According to r²SCAN+D3(BJ), Sc2ReO5 [P4/n] (lattice fixed to that of Y2ReO5) (remark: doubtful) has a mean electron effective mass of 1.74 electron masses.